* 2H-WS2 [P63/mmc], Gd on W's site: r2SCAN+rVV10 with HSE06 band edges (remark: a charge may not be stable; this method missed its lab check; 4f levels left out) transition level above valence band (-2/-3) 1.51 eV, transition level below conduction band (-2/-3) 0.07 eV
* substitutional Au on the W site in freestanding 2H-WSe2 monolayer: HSE06 (remark: such values missed their lab check) transition level above valence band (+1/0) 0.44 eV, transition level below conduction band (+1/0) 1.64 eV, transition level relative to the vacuum level (+1/0) -5.04 eV, transition level above valence band (0/-1) 1.36 eV, transition level below conduction band (0/-1) 0.72 eV, transition level relative to the vacuum level (0/-1) -4.11 eV
* InGaZnO4 [No. 10], complex formed by an oxygen vacancy defect and an oxygen vacancy defect, ordered cations, ground-state configuration in each charge state: r2SCAN (remark: its two charges lie on unlike sites or axes; one charge would lose its carrier to a band; not checked against measurements) transition level above valence band (+2/0) 1.84 eV, pressure coefficient of the transition level's height above the valence band (+2/0) -57 meV/GPa, pressure coefficient of the transition level's depth below the conduction band (+2/0) 77 meV/GPa
* interstitial O in amorphous In-Ga-Zn-O with an In:Ga:Zn atomic ratio of 2:1:2, site relaxing to a peroxide at q = 0, with O–Ga = 1.98 Å and O–In = 2.24 Å on one O, O–Zn = 1.95 and 1.99 Å on the other: r2SCAN (remark: a learned potential made the glass; not checked against measurements, and a related check on crystals missed; one site in one model) transition level above valence band (0/-2) 0.43 eV
* interstitially incorporated Ru in amorphous La2O3, averaged over the lowest-energy site in each cell: r2SCAN (remark: not checked against measurements; a learned potential made the glass; charge or spin leaves the guest in some cells) transition level above valence band (0/-1) 3.13 eV
* chlorine adatom on a free-standing trigonal-prismatic (2H) MoSe2 monolayer: r2SCAN+rVV10 (remark: such values missed their lab check) transition level above valence band (+1/0) 0.00 eV, transition level below conduction band (+1/0) 1.57 eV, transition level relative to the vacuum level (+1/0) -5.58 eV, transition level above valence band (0/-1) 0.74 eV, transition level below conduction band (0/-1) 0.83 eV, transition level relative to the vacuum level (0/-1) -4.84 eV
* monoclinic ZrO2 [P21/c], Sn on Zr's site, in its lowest form at each charge: DD-r2SCAN (remark: not checked against measurements) transition level above valence band (+1/0) 0.67 eV, pressure coefficient of the transition level's height above the valence band (+1/0) -4 meV/GPa, pressure coefficient of the transition level's depth below the conduction band (+1/0) 6 meV/GPa
* zinc-blende GeSi [F-43m], I on Ge's site: G0W0 from r2SCAN + r2SCAN relaxation energies (remark: not converged with the cell's size; not checked against measurements) transition level above valence band (+2/+1) 0.43 eV